Compound  System  Functional  Remark  Result
clean (010)-oriented NiSi surface (Pnma convention, b shorter than a and c)  Si atom (bonded to 3 H and N, and to 2 Ni of the surface) of intact adsorbed SiH3(NEt2), adsorbate coverage of 0.89 per nm²  RPBE ΔSCF on r2SCAN+rVV10 geometries  its lab check passed, but had no case like this; the thin slab distorts; the surface is metastable, as it has a lower form  Si 2p3/2 BE (vs. E_F, one-point calibration to experiment) 100.99 eV; Si 2p3/2 binding energy shift relative to the substrate peak 1.32 eV
bare Si(100), with buckled dimers (p(2×2))  surface Si atom (bonded to 3 Si, and to Mo of the adsorbate; 0.4 Å below the adsorbate-free surface's top heavy atom) beside reacted MoO2Cl2 (split into ClMoO2 (on Si) and Cl (on Si)), coverage 0.85 per nm²  r2SCAN ΔSCF on r2SCAN+rVV10 geometries  its lab check passed, but had no case like this; other products may be lower  Si 2p3/2 core ionization energy (relative to the vacuum level of the surface with no adsorbate, calibrated using one experimental peak) 103.97 eV; Si 2p3/2 binding energy shift relative to the substrate peak -0.28 eV; Si 2p3/2 initial-state shift vs. the substrate line -0.30 eV; final-state component of the Si 2p3/2 CLS (referenced to the substrate line) 0.02 eV
Ir(111), with a quarter layer of O in fcc hollows (2×2)  Si atom (bonded to 3 H and N) of intact adsorbed SiH3(NEt2), coverage 0.98 per nm²  PBEsol ΔSCF on r2SCAN+rVV10 geometries  its lab check passed, but had no case like this; at best metastable, as a reacted form is lower  Si 2p3/2 BE (vs. E_F, one-point calibration to experiment) 100.64 eV
(2×1)-reconstructed Si0.5Ge0.5(100) with each dimer atom capped by a single Cl  surface Si atom (bonded to Si and 2 Ge, and to N of the adsorbate; 1.9 Å below the adsorbate-free surface's top heavy atom) beside reacted Hf(NMe2)4 (turned into C8H24ClHfN4 (with Cl from the slab, on Si)), adsorbate coverage of 0.82 per nm²  PBEsol ΔSCF on r2SCAN+rVV10 geometries  its lab check passed, but had no case like this; one random arrangement of the alloy; other products may be lower; less sure, as electrons probably drifted into a level that the hole pulls down  Si 2p3/2 core ionization energy (relative to the vacuum level of the surface with no adsorbate, calibrated using one experimental peak) 105.97 eV; Si 2p3/2 binding energy shift relative to the substrate peak 0.61 eV
bare β-Si3N4(0001)  surface Si atom (bonded to 3 N, and to O of the adsorbate; 0.3 Å below the adsorbate-free surface's top heavy atom; Si-N 1.62 to 1.78 Å, Si-adsorbate O 1.69 Å; one of 2 alike) beside reacted dicobalt hexacarbonyl tert-butylacetylene (split into C12H9Co2O6 (on N and Si) and H (on N)), coverage 0.67 per nm²  PBEsol ΔSCF on r2SCAN+rVV10 geometries  its lab check passed, but had no case like this; the surface is metastable, as it has a lower form; other products may be lower  Si 2p3/2 core ionization energy (relative to the vacuum level of the surface with no adsorbate, calibrated using one experimental peak) 106.54 eV; Si 2p3/2 binding energy shift relative to the substrate peak -0.19 eV
α-cristobalite SiO2(101) with 4.9 Q³ silanols/nm²  Si atom (in C6H18ClGaSbSi2; bonded to 3 C and Sb; one of 2 alike) of the adsorbed product of the step O-GaCl2* + Sb(SiMe3)3 → O-GaCl(Sb(SiMe3)2)* + SiMe3Cl (earlier: GaCl3 monomer binds at O-H and loses Cl as HCl), adsorbate coverage of 0.61 per nm²  r2SCAN ΔSCF on r2SCAN+rVV10 geometries  its lab check passed, but had no case like this; the product may have lower forms; less sure, as electrons probably drifted into a level that the hole pulls down  Si 2p3/2 core ionization energy (relative to the vacuum level of the surface with no adsorbate, calibrated using one experimental peak) 105.49 eV; Si 2p3/2 binding energy shift relative to the substrate peak -3.16 eV; final-state component of the Si 2p3/2 CLS (referenced to the substrate line) -1.11 eV
clean Si-Co-Si trilayer-terminated CoSi2(111)  surface Si atom (bonded to 3 Co and 3 Si, and to O of the adsorbate; 0.1 Å below the adsorbate-free surface's top heavy atom; one of 3 alike) beside intact adsorbed Ti(OMe)4, adsorbate coverage of 0.91 per nm²  r2SCAN ΔSCF on r2SCAN+rVV10 geometries  its lab check passed, but had no case like this  Si 2p3/2 BE (vs. E_F, one-point calibration to experiment) 99.73 eV; Si 2p3/2 binding energy shift relative to the substrate peak 0.34 eV; Si 2p3/2 initial-state shift vs. the substrate line 0.27 eV; final-state component of the Si 2p3/2 CLS (referenced to the substrate line) 0.07 eV
amorphous HfO2 with a surface OH density of 6.7 nm⁻²  Si atom (bonded to C and 3 Cl, and to O of the surface) of intact adsorbed SiMeCl3, adsorbate coverage of 0.84 per nm²  HSE06 ΔSCF on r2SCAN+rVV10 geometries  its lab check passed, but had no case like this; one small patch, and a learned potential made the glass; at best metastable, as a reacted form is lower; a bond of the surface opens  Si 2p3/2 core ionization energy (relative to the vacuum level of the surface with no adsorbate, calibrated using one experimental peak) 107.31 eV
bare TiN(100)  Si atom (bonded to 3 O and C, and to N of the surface) of intact adsorbed Si(nPr)(OMe)3, coverage 0.56 per nm²  PBEsol ΔSCF on r2SCAN+rVV10 geometries  its lab check passed, but had no case like this; the hole is probably overscreened in this small cell  Si 2p3/2 BE (vs. E_F, one-point calibration to experiment) 102.41 eV
bare C54-TiSi2(001)  surface Si atom (bonded to 2 Si and 3 Ti, and to C of the adsorbate; level with the adsorbate-free surface's top heavy atom) beside intact adsorbed COS, coverage 0.64 per nm²  PBEsol ΔSCF on r2SCAN+rVV10 geometries  its lab check passed, but had no case like this; the thin slab distorts; the surface is metastable, as it has a lower form; partly dissociated, with a bond stretched by over 18%  Si 2p3/2 BE (vs. E_F, one-point calibration to experiment) 99.54 eV; Si 2p3/2 binding energy shift relative to the substrate peak 0.38 eV